First-principles data

| Formula | Symmetry | Method | Result |
|---|---|---|---|
| Sr₂Ir₃InGa₄ | P4̄m2, No. 115 | r2SCAN meta-GGA | mean Bader basin volume V_Bader of Sr 17.7 Å^3; mean Bader basin volume V_Bader of Ir 26.7 Å^3; mean Bader basin volume V_Bader of In 20.7 Å^3; mean Bader basin volume V_Bader of Ga 15.9 Å^3 |
| Zn5Ga4Al | Pmmn | r2SCAN meta-GGA | mean Bader basin volume V_Bader of Zn 15.5 Å^3; mean Bader basin volume V_Bader of Ga 18.8 Å^3; mean Bader basin volume V_Bader of Al 13.2 Å^3 |
| Tl₃Mn₂VTe₆ | C2/m, No. 12 | r²SCAN+rVV10 | mean Bader basin volume V_Bader of Tl 29.3 Å^3; mean Bader basin volume V_Bader of Mn 13.4 Å^3; mean Bader basin volume V_Bader of V 12.8 Å^3; mean Bader basin volume V_Bader of Te 35.1 Å^3 |
| SrRhGe₂ | Cmcm, No. 63 | r2SCAN meta-GGA | mean Bader basin volume V_Bader of Sr 18.6 Å^3; mean Bader basin volume V_Bader of Rh 21.7 Å^3; mean Bader basin volume V_Bader of Ge 22.1 Å^3 |
| ScZr₂P₂ | P4/mbm, No. 127 | r2SCAN meta-GGA | mean Bader basin volume V_Bader of Sc 12.2 Å^3; mean Bader basin volume V_Bader of Zr 16.3 Å^3; mean Bader basin volume V_Bader of P 22.4 Å^3 |
| MnNiP₂ | Pmn2₁, No. 31 | r2SCAN meta-GGA | mean Bader basin volume V_Bader of Mn 9.3 Å^3; mean Bader basin volume V_Bader of Ni 9.9 Å^3; mean Bader basin volume V_Bader of P 14.9 Å^3 |
| NaTlTiF6 | P312 | r2SCAN meta-GGA | mean Bader basin volume V_Bader of Na 8.3 Å^3; mean Bader basin volume V_Bader of Tl 32.3 Å^3; mean Bader basin volume V_Bader of Ti 6.5 Å^3; mean Bader basin volume V_Bader of F 17.1 Å^3 |
| C₁₈H₁₆N₂PtS₂ | Cc, No. 9 | r²SCAN+rVV10 | mean Bader basin volume V_Bader of N 11.4 Å^3; mean Bader basin volume V_Bader of H 6.5 Å^3; mean Bader basin volume V_Bader of Pt 24.3 Å^3; mean Bader basin volume V_Bader of C 10.0 Å^3; mean Bader basin volume V_Bader of S 27.8 Å^3 |
| MnNi4Al3 | R-3m | r2SCAN meta-GGA | mean Bader basin volume V_Bader of Mn 10.8 Å^3; mean Bader basin volume V_Bader of Ni 16.5 Å^3; mean Bader basin volume V_Bader of Al 6.0 Å^3 |
| Ba₂SnS₄ | P2₁/m, No. 11 | r²SCAN+rVV10 | mean Bader basin volume V_Bader of Ba 27.1 Å^3; mean Bader basin volume V_Bader of Sn 17.3 Å^3; mean Bader basin volume V_Bader of S 33.4 Å^3 |
| Na3Pu2ZrS6 | C2/m | r2SCAN meta-GGA | mean Bader basin volume V_Bader of Na 9.3 Å^3; mean Bader basin volume V_Bader of Pu 20.7 Å^3; mean Bader basin volume V_Bader of Zr 13.4 Å^3; mean Bader basin volume V_Bader of S 31.4 Å^3 |
| BiSnTaO₆ | P3̄1c, No. 163 | r2SCAN meta-GGA | mean Bader basin volume V_Bader of Bi 18.1 Å^3; mean Bader basin volume V_Bader of Sn 9.9 Å^3; mean Bader basin volume V_Bader of Ta 9.0 Å^3; mean Bader basin volume V_Bader of O 14.3 Å^3 |
| WMoF₆ | R3̄, No. 148 | r²SCAN+U | mean Bader basin volume V_Bader of W 13.9 Å^3; mean Bader basin volume V_Bader of Mo 12.8 Å^3; mean Bader basin volume V_Bader of F 14.5 Å^3 |
| CaMnZnH₆ | P6₃/mmc, No. 194 | r2SCAN meta-GGA | mean Bader basin volume V_Bader of Ca 13.4 Å^3; mean Bader basin volume V_Bader of Mn 12.6 Å^3; mean Bader basin volume V_Bader of Zn 12.1 Å^3; mean Bader basin volume V_Bader of H 6.5 Å^3 |
| Ge₃As₂Te₆ | R3m, No. 160 | r²SCAN+rVV10 | mean Bader basin volume V_Bader of Ge 20.8 Å^3; mean Bader basin volume V_Bader of As 21.0 Å^3; mean Bader basin volume V_Bader of Te 33.1 Å^3 |
| Ru₄Ga₃Ge | Pmmm, No. 47 | r2SCAN meta-GGA | mean Bader basin volume V_Bader of Ru 15.9 Å^3; mean Bader basin volume V_Bader of Ga 10.8 Å^3; mean Bader basin volume V_Bader of Ge 11.8 Å^3 |
| Li₃Al₂ | R3̄m, No. 166 | r2SCAN meta-GGA | mean Bader basin volume V_Bader of Li 3.8 Å^3; mean Bader basin volume V_Bader of Al 34.7 Å^3 |
| ScMnPd₂ | P4/mmm, No. 123 | r2SCAN meta-GGA | mean Bader basin volume V_Bader of Sc 10.1 Å^3; mean Bader basin volume V_Bader of Mn 12.8 Å^3; mean Bader basin volume V_Bader of Pd 20.8 Å^3 |
| YMg₉Pd₂ | I4₁/amd, No. 141 | r2SCAN meta-GGA | mean Bader basin volume V_Bader of Y 23.2 Å^3; mean Bader basin volume V_Bader of Mg 11.3 Å^3; mean Bader basin volume V_Bader of Pd 55.6 Å^3 |
| Ca₂Hf₃S₈ | C2/m, No. 12 | r2SCAN meta-GGA | mean Bader basin volume V_Bader of Ca 14.4 Å^3; mean Bader basin volume V_Bader of Hf 12.2 Å^3; mean Bader basin volume V_Bader of S 30.9 Å^3 |
| MnIr3 | C2/m | r2SCAN meta-GGA | mean Bader basin volume V_Bader of Mn 9.5 Å^3; mean Bader basin volume V_Bader of Ir 15.5 Å^3 |
| inverse perovskite La₃InO | - | r²SCAN+rVV10 | mean Bader basin volume V_Bader of La 25.5 Å^3; mean Bader basin volume V_Bader of In 40.8 Å^3; mean Bader basin volume V_Bader of O 12.3 Å^3 |
| La₃FeO₆ | Cmc2₁, No. 36 | r²SCAN+U | mean Bader basin volume V_Bader of La 18.8 Å^3; mean Bader basin volume V_Bader of Fe 10.5 Å^3; mean Bader basin volume V_Bader of O 15.4 Å^3 |
| C₁₃H₈AgF₃N₄O₃S₂ | P1̄, No. 2 | r²SCAN+rVV10 | mean Bader basin volume V_Bader of F 15.4 Å^3 |
| Sc₄Pt₃Cu | Pm, No. 6 | r2SCAN meta-GGA | mean Bader basin volume V_Bader of Sc 11.0 Å^3; mean Bader basin volume V_Bader of Pt 27.6 Å^3; mean Bader basin volume V_Bader of Cu 20.2 Å^3 |
| Rb2LiPbCl5 | Cmc21 | r²SCAN+rVV10 | mean Bader basin volume V_Bader of Rb 27.1 Å^3; mean Bader basin volume V_Bader of Li 3.7 Å^3; mean Bader basin volume V_Bader of Pb 24.9 Å^3; mean Bader basin volume V_Bader of Cl 35.4 Å^3 |
| MgGa₂S₄ | C2/c, No. 15 | r2SCAN meta-GGA | mean Bader basin volume V_Bader of Mg 5.8 Å^3; mean Bader basin volume V_Bader of Ga 12.5 Å^3; mean Bader basin volume V_Bader of S 29.1 Å^3 |
| CaZnCoF₆ | P3̄1c, No. 163 | r²SCAN+U | mean Bader basin volume V_Bader of Ca 12.0 Å^3; mean Bader basin volume V_Bader of Zn 8.5 Å^3; mean Bader basin volume V_Bader of Co 9.1 Å^3; mean Bader basin volume V_Bader of F 14.6 Å^3 |
| Fe6O5F7 | C2 | r²SCAN+U | mean Bader basin volume V_Bader of Fe 8.1 Å^3; mean Bader basin volume V_Bader of O 13.4 Å^3; mean Bader basin volume V_Bader of F 12.3 Å^3 |
| Hf₇ZrO₁₆ | P1, No. 1 | r2SCAN meta-GGA | mean Bader basin volume V_Bader of Hf 9.8 Å^3; mean Bader basin volume V_Bader of Zr 9.9 Å^3; mean Bader basin volume V_Bader of O 11.9 Å^3 |
| CuPt₂Se₄ | P2/m, No. 10 | r2SCAN meta-GGA | mean Bader basin volume V_Bader of Cu 15.8 Å^3; mean Bader basin volume V_Bader of Pt 18.2 Å^3; mean Bader basin volume V_Bader of Se 23.2 Å^3 |
| Nb₆NiRu | I4/mmm, No. 139 | r2SCAN meta-GGA | mean Bader basin volume V_Bader of Nb 16.2 Å^3; mean Bader basin volume V_Bader of Ni 15.3 Å^3; mean Bader basin volume V_Bader of Ru 20.2 Å^3 |